## alpha-alumina [R3̄c], Hf dopant on an Al site next to a Ga dopant on an Al site (Hf_{Al}–Ga_{Al}), charge 0, spin 1/2, about C3 symmetry, nucleus: Al with 6 O at 1.80 to 2.00 Å, 3.79 Å from the atom with the most spin, mean of 3 alike
DD-PBE0 on HSE06 geometries results
remark: this charge is never the stable one; the isotropic part lacks core polarization
isotropic ²⁷Al HFCC: 10.7 MHz
²⁷Al anisotropic hyperfine constant b (A∥ = a + 2b): 0.79 MHz

## wurtzite aluminum nitride [P6₃mc], N vacancy next to a Sc dopant on an Al site (V_{N}–Sc_{Al}), charge -2, spin 1/2, about C1 symmetry, nucleus: Al with 4 N at 1.86 to 1.90 Å, 5.27 Å from the atom with the most spin
DD-PBE0 on HSE06 geometries results
remark: the isotropic part lacks core polarization
isotropic ²⁷Al HFCC: 28.4 MHz
²⁷Al anisotropic hyperfine constant b (A∥ = a + 2b): 1.87 MHz